{"formula": "amorphous indium gallium zinc oxide with an atomic ratio of In:Ga:Zn = 1:1:2", "case": "O atom (bonded to 1 In, 1 Ga and 2 Zn; 2.50 Å from the defect) at interstitial H (charge -1; as H on metal; nearest metals Ga at 1.7 Å, Zn at 2.2 Å, In at 2.2 Å, Zn at 2.8 Å and In at 3.1 Å)", "xc": "r2SCAN", "remark": "not checked against measurements; a learned potential made the glass; usually not the lowest form at this charge; without the cell's charged background, about 0.2 eV higher per unit of positive charge; with the core hole its sign may differ", "ΔEB(O 1s, initial state) with respect to the pristine-film O average [eV]": 0.08, "initial-state contribution to the O 1s binding energy shift, referenced to the same atom with no defect present [eV]": -0.36}
{"formula": "amorphous indium gallium zinc oxide with an atomic ratio of In:Ga:Zn = 1:2:1", "case": "O atom (of a hydroxyl; neighbours Zn at 2.06 Å (which has 4 O), In at 2.20 Å (6 O), In at 2.32 Å (6 O); H at 0.983 Å; 0.98 Å from the defect) at interstitial H (charge +1; as a hydroxyl; nearest metals Zn at 2.4 Å, Ga at 2.4 Å, In at 2.6 Å, In at 2.6 Å and In at 2.7 Å)", "xc": "HSE06 on r2SCAN geometries", "remark": "such values missed their lab check; a learned potential made the glass", "¹⁷O quadrupole coupling C_Q (eQV_zz/h) [MHz]": -4.91, "quadrupolar asymmetry parameter ηQ": 0.52}
{"formula": "an α-In2Se3-type monolayer of Ga2S2Se (S-Ga-S-Ga-Se from the bottom)", "case": "the polar form is the one with its fourfold metal below, in a form that is polar, but stacked as AbBaC, on its own relaxed lattice", "xc": "PBEsol", "remark": "not checked against measurements", "relative energy with respect to the polar structure [meV per 5-atom cell]": 9.75}
{"formula": "OH-covered monoclinic HfO2(-111) (2.3 terminal OH nm⁻², 2.3 bridging OH nm⁻²)", "case": "band of the antisymmetric Mo-O stretch of O bonded to Hf and Mo (one mode per cell) at the reacting site after the step O-MoO2Cl* + H2O → O-MoO2(OH)* + HCl (earlier: MoO2Cl2 binds at O-H and loses Cl as HCl), cell area 1.3 nm²", "xc": "PBEsol", "remark": "not checked against measurements; the product may have lower forms", "IR intensity per cell with the field normal to the surface [km/mol]": 2.3}
{"formula": "polar-oriented Al0.25Ga0.75N with Si3N4 overlayers", "case": "Al atom (bonded to 4 N at 1.80 to 2.00 Å; 1.8 Å from the defect's centre; 1.3 Å into the Al0.25Ga0.75N from the interface at the N face (000-1) of Al0.25Ga0.75N) at an N dangling bond (backed by two Al and one Ga) (charge -1; 0.9 Å into the Al0.25Ga0.75N from the interface at the N face (000-1) of Al0.25Ga0.75N) in a stack", "xc": "PBEsol ΔSCF on HSE06 geometries", "remark": "atoms' shifts narrowly missed their lab check; one small model of the interface; the frozen core made Al's shifts 12% off in test molecules", "defect-induced shift in the Al 2p binding energy of the same atom [eV]": -0.99, "initial-state contribution to the Al 2p core-level shift relative to the same atom without the defect [eV]": -0.96, "final-state contribution to the Al 2p core-level shift relative to the same atom without the defect [eV]": -0.03}
{"formula": "amorphous In-Ga-Zn oxide (In:Ga:Zn = 3:1:1)", "case": "O atom (bonded to 3 In; 2.18 Å from the defect) at interstitial H (charge +1; as a hydroxyl; nearest metals Ga at 2.4 Å, In at 2.6 Å, Ga at 2.6 Å, In at 2.9 Å and In at 2.9 Å)", "xc": "r2SCAN", "remark": "not checked against measurements; a learned potential made the glass; without the cell's charged background, about 0.2 eV higher per unit of positive charge; with the core hole its sign may differ", "ΔEB(O 1s, initial state) with respect to the pristine-film O average [eV]": -0.49, "initial-state contribution to the O 1s binding energy shift, referenced to the same atom with no defect present [eV]": 0.18}
{"formula": "amorphous indium gallium zinc oxide with an atomic ratio of In:Ga:Zn = 1:3:6", "case": "Zn atom (bonded to 4 O; 2.49 Å from the defect) at interstitial H (charge -1; as a hydroxyl; nearest metals Zn at 2.5 Å, Zn at 2.6 Å, In at 2.7 Å, In at 2.8 Å and In at 3.1 Å)", "xc": "r2SCAN", "remark": "such values missed their lab check; a learned potential made the glass; metals trap two of the electrons, and in HSE06 such forms are almost never as stable as charge +1", "⁶⁷Zn quadrupolar coupling constant C_Q [MHz]": 28.4, "quadrupolar asymmetry parameter ηQ": 0.31}
{"formula": "aqueous cleavage of the Si-Si bond of Si(OSiH3)2(SiH3)-SiH3 (a cluster model of silicon under its native oxide) by F⁻", "case": "explicit solvation by 3 further H2O, 1 mol dm⁻³ etchant, associative mechanism as an alternative to the lowest route found", "xc": "r2SCAN-D4/SMD//B3LYP-D4", "remark": "this method missed its lab check; rough, as a constrained structure stands in for a saddle", "ΔG‡ at 25 °C (maximum rise in G from the reactants or any prior minimum) [kJ mol⁻¹]": 52.3}
{"formula": "hydroxylated α-cristobalite SiO2(101) (single silanols, 4.9 OH/nm²)", "case": "band of the O-H stretch of OH bonded to Ru and Si (one mode per cell) at the reacting site before the step O-Ru(EtCp)* + N2H4 → O-Ru(NHNH2)* + EtCpH (earlier: Ru(EtCp)(dmpd) binds at O-H and loses dmpd as Hdmpd; dmpd = 2,4-dimethylpentadienyl), cell area 1.6 nm²", "xc": "rev-vdW-DF2", "remark": "such values missed their lab check in r2SCAN+rVV10", "band position (harmonic approximation) [1/cm]": 3665}
{"formula": "indium zinc oxide (amorphous, 5 In per 1 Zn)", "case": "O atom (bonded to 2 In and 1 Zn; to 3 In and 1 Zn without the defect; 2.75 Å from the defect) at an O vacancy (charge +2; the missing O was bonded to 3 In; nearest metals In at 2.3 Å, In at 2.4 Å, In at 2.4 Å, In at 3.2 Å and In at 3.5 Å)", "xc": "LAK on r2SCAN geometries", "remark": "such values missed their lab check; a learned potential made the glass", "¹⁷O quadrupole coupling C_Q (eQV_zz/h) [MHz]": 4.69}
{"formula": "HZO", "sg": "Pc", "case": "vacant Hf site, μ_tot(q = -1) = 1 μB, μ_tot(q = -2) = 0 μB", "xc": "r2SCAN", "remark": "this method missed its lab check", "transition level ε(-1/-2) measured from the VBM [eV]": 1.11, "transition level ε(-1/-2) measured down from the CBM [eV]": 3.35}
{"formula": "homogeneous gas reaction in which RhCl(PF3) oxidatively adds H2S to afford RhH(SH)Cl(PF3)", "xc": "r2SCAN-D4//ωB97X-D3(BJ)", "remark": "the same calculation in ωB97M-V missed its lab check on activation energies", "TS enthalpy relative to isolated reactants (triplet surface, T = 298 K) [kJ mol⁻¹]": -22.0}
{"formula": "La,W co-doped antipolar orthorhombic Pbca ZrO2 with 6.25% La and 3.12% W on the cation sites", "case": "zero external stress, random alloy modelled by one Zr29La2WO64 SQS", "xc": "HSE06 on r2SCAN+rVV10 geometries", "remark": "not checked against measurements", "HOMO offset relative to the polar orthorhombic Pca2_1 phase, with levels aligned at the anions [eV]": -0.06, "conduction band minimum relative to that of the polar Pca21 phase (aligned at the anions) [eV]": -0.08}
{"formula": "amorphous InGaZnO4 with a surface OH concentration of 6.9 × 10¹⁴ cm⁻²", "case": "etch step *Zn + *OH + HF(g) + NH3(g) → *Zn-F + H2O(g) + NH3(g) (HF turning OH into H2O, with NH3 as the proton's relay, with its F going to Zn), 1.16 nm² surface cell", "xc": "RPBE//r2SCAN+rVV10", "remark": "not checked against measurements; a higher saddle may lie on the way; one patch of a glass that a learned potential made; the product is barely a minimum; the saddle covers only a later part of the step; the saddle covers only part of the step; the surface is metastable, as it has a lower form", "reverse barrier height referenced to the adsorbed products [eV]": 0.01}
{"formula": "polar-oriented GaN with SiO2 overlayers", "case": "N atom (bonded to 4 Ga at 1.93 to 1.95 Å; 3.1 Å from the defect's centre; 1.4 Å into the GaN from the interface at the Ga face (0001) of GaN) at an N vacancy (charge +1; 3.9 Å into the GaN from the interface at the Ga face (0001) of GaN) in a stack", "xc": "r2SCAN ΔSCF on HSE06 geometries", "remark": "atoms' shifts narrowly missed their lab check; one small model of the interface", "defect-induced shift in the N 1s binding energy of the same atom [eV]": 0.38}
{"formula": "m-HfO2(001)/a-SiO2 heterostructure", "case": "O vacancy (charge -2; 5.9 Å into the monoclinic HfO2 from the interface; nearest its centre are Hf at 1.8 Å, Hf at 1.9 Å and Hf at 2.0 Å) in a stack", "xc": "PBEsol on HSE06 geometries", "remark": "atoms' shifts narrowly missed their lab check; one small model of the interface", "initial-state contribution to the defect-induced O 1s binding-energy shift ΔEB, averaged over 2 atoms 2.9 Å from the defect center (algebraically lower of 2 distinct shifts at that distance) [eV]": -0.34, "defect-induced ΔEB(O 1s) (initial state, one atom 2.9 Å from the defect center, higher of 2 distinct values there) [eV]": -0.29, "defect-induced initial-state O 1s binding-energy shift averaged over 2 atoms 3.0 Å from the defect center [eV]": -0.36, "initial-state contribution to the defect-induced O 1s binding-energy shift of an atom 3.1 Å from the defect's center [eV]": -0.36, "initial-state contribution to the defect-induced O 1s binding-energy shift of an atom 3.4 Å from the defect's center [eV]": -0.39, "initial-state contribution to the defect-induced Hf 4f binding-energy shift of an atom 3.4 Å from the defect's center [eV]": -0.40}